With HSE06 hybrid DFT, we obtain for PbLa2Ti4O12 (Amm2, No. 38) a static dielectric constant of 149.